DFT results

Crystal & System & Method & Remark & Result \\
\hline
AlN(101̄0) surface with every top-layer Al capped by one NH₂ and every top-layer N capped by one H & reaction N-H* + N-AlMe(OiPr)* → (N)2Al(OiPr)* + CH4 (later ligand exchange; following N-H* + AlMe2(OiPr) → N-AlMe(OiPr)* + CH4; the grafted Al is bonded to one N and one NH2 of the surface), periodic surface cell, 0.93 nm² & ωB97M-V//r²SCAN+rVV10 & not checked against measurements; may be largely strain & reaction energy (to the separated products) 0.62 eV; reaction energy (to the adsorbed products, before desorption) 0.42 eV; desorption energy of the gaseous product 0.20 eV \\
monomeric trimethylaluminum on bare GaN(101̄0) & molecular adsorption, coverage 1.01 nm⁻² & rev-vdW-DF2//r²SCAN+rVV10 & not checked against measurements; partly dissociated, with a bond stretched by over 18%; counts from the monomer, though the vapour can be largely dimers; at best metastable, as a reacted form is lower in r2SCAN+rVV10 & adsorption energy (negative if bound) -2.15 eV \\
the reaction Ta(NH)Br4* → TaNBr4* + H* on N-terminated ε-TaN(10-11) & - & r²SCAN+rVV10//rev-vdW-DF2 & the same calculation in rev-vdW-DF2 missed its lab check & activation barrier from the adsorbed reactant 1.06 eV \\
elementary step Si₃H₈(ads) + Cl(ads) → SiH₃SiH₂SiH₂(ads) + HCl(ads) on the Si-terminated (111) surface of CoSi₂ & - & r²SCAN+rVV10//rev-vdW-DF2 & not checked against measurements; an adsorbed state has a lower form, perhaps behind a barrier; a pose with a barely broken bond is lower & reaction energy (each species adsorbed separately) 0.08 eV \\
Si2=N• dangling bond near the Si₃N₄/polar GaN interfaces & 5.5 Å into the amorphous Si3N4 from interface 1, the Ga face, (0001), of GaN against Si3N4, total charge 0, reaction: N• + H2 → N-H + H & RPBE + transition-state theory with a kT/h prefactor & one path at one site in one model; the released atom ends up bonded, not free; not checked against measurements & log10 of the zero-point-corrected reverse rate per second (at 125 °C) 0.9; log10 of the zero-point-corrected reverse rate per second (at 400 °C) 6.0 \\
NH₂NH on the (110) surface of molybdenum precovered with 7.1 fluorine atoms per nm² & cell cross-section 1.12 nm^2 & RPBE//rev-vdW-DF2 & the same calculation in rev-vdW-DF2 missed its lab check on clean surfaces; the layer rearranges into a higher form than its reference, and a lower one may exist & formation energy (against NH3(g) and H2(g)) 1.00 eV; change in adsorption energy from the clean surface (positive if weaker) 0.44 eV \\
amorphous HfO₂ with 6.7 OH/nm² & reaction O-H* + HfCp2Cl2 → O-Hf(C5H5)Cl2* + CpH (HfCp2Cl2 = dichlorobis(cyclopentadienyl)hafnium) at a full inhibitor layer of acetylacetone (enol) (bound by Hacac + OH* → C5H7O2* + H2O; 3.3 per nm²), simulation cell cross-section 1.19 nm² & HSE06-D3(BJ)//r²SCAN+rVV10 & not checked against measurements; from a constrained structure, not a true saddle; one patch of a glass that a learned potential made & transition-state energy (relative to the separated reactants) 3.22 eV; activation barrier (from the adsorbed state) 4.03 eV; shift of the transition-state energy by the inhibitor (inhibited less uninhibited surface, each at its best site) 4.05 eV \\
amorphous InGaZnO₄ with 6.9 OH groups/nm² & N atom (in C8H25N4Sn; bonded to 2 C and Sn; one of 2 alike) of reacted Sn(NMe2)4 (turned into C8H25N4Sn (with H from the slab, on Ga and O)), adsorption density 0.86 nm⁻² & r²SCAN+rVV10 & one small patch, and a learned potential made the glass; the surface is metastable, as it has a lower form; other products may be lower & bond length N-C 1.45 Å; bond length N-Sn 2.05 Å; height above the adsorbate-free surface's top heavy atom 3.1 Å \\
calcium and vanadium co-doped zinc blende AlN, 25 at.% Ca and 12.5 at.% V on the cation sublattice & cell and ions relaxed to zero stress, single Al₃₀Ca₁₂V₆N₄₈ SQS cell & LDA & not checked against measurements & lattice constant a 4.542 Å \\
unsupported (010) nanosheet comprising 6 cationic layers of orthorhombic Pca21-Hf₀.₅Zr₀.₅O₂ & [001] polar axis, Hf and Zr on alternating atomic planes, H₂O adsorbed on both surfaces at 1 per 27 Å² each & r²SCAN+rVV10 & not checked against measurements & surface stress along the cell's 5.06 Å edge (positive if tensile) -2.61 N/m; surface stress perpendicular to the cell's 5.06 Å edge (positive if tensile) 0.98 N/m; magnitude of the shear surface stress along the cell's 5.06 Å edge 0.18 N/m \\
palladium–tantalum neutral-atom pair in isolation & pair energy minus the sum of the isolated-atom energies, lowest state found & scalar-relativistic LDA & not checked against measurements & interaction energy (0.9 Å apart) 379.6 eV; interaction energy (1 Å apart) 227.0 eV \\
MoBr* + H* → Mo* + HBr* on Mo₃Si (110), Si-terminated surface & - & harmonic transition-state theory on rev-vdW-DF2 & this method missed its lab check on barriers; only an estimate, as no saddle converged & log10 of the forward rate constant in s⁻¹ (200 °C, per site at unit coverages) -5.6; log10 of the forward rate constant in s⁻¹ (300 °C, per site at unit coverages) -2.1; log10 of the forward rate constant in s⁻¹ (400 °C, per site at unit coverages) 0.4; log10 of the backward rate constant in s⁻¹ (300 °C, per site at unit coverages) 13.1 \\
Al–Cl bond cleavage (Al(N(CH₃)₂)2Cl* → Al(N(CH₃)₂)2* + Cl*) on the Al/Rh termination of RhAl(110) & - & harmonic transition-state theory on r²SCAN+rVV10//rev-vdW-DF2 & the same calculation in rev-vdW-DF2 missed its lab check on barriers & log10 of the forward rate constant in s⁻¹ (200 °C) 9.0; log10 of the forward rate constant in s⁻¹ (300 °C) 9.9; log10 of the forward rate constant in s⁻¹ (400 °C) 10.5; log10 of the backward rate constant in s⁻¹ (300 °C, per site at unit coverages) 10.3; log10 of the reaction probability per collision from the gas (300 °C) 0.0 \\
the gas-phase dissociative ionization e⁻ + CF3CF=CHF → CF3CCHF⁺ (rearranged) + F + 2 e⁻ & parent molecule: (Z)-1,2,3,3,3-pentafluoropropene & r²SCAN-D4//ωB97X-D3(BJ) & - & thermochemical threshold energy at 0 K 12.74 eV \\
a-InGaO (In:Ga = 1:2) & O atom (bonded to 3 Ga; to 1 In and 2 Ga without the defect; 2.37 Å from the defect) at an O vacancy holding two H (charge 0; as two H on metals; the missing O was bonded to 4 Ga; nearest metals Ga at 1.6 Å, Ga at 2.1 Å, Ga at 2.3 Å, Ga at 2.3 Å and Ga at 3.2 Å) & HSE06 on r²SCAN geometries & such values missed their lab check; a learned potential made the glass & quadrupole coupling C_Q of ¹⁷O -3.61 MHz \\
alpha-alumina & Oᵢ-Oᵢ complex, charge -1, spin 1/2, about C1 symmetry, nucleus: O with 4 Al at 1.81 to 2.03 Å, 4.05 Å from the atom with the most spin & HSE06 & this charge is never the stable one & net p spin on the atom (in its PAW sphere) 0.030 electrons \\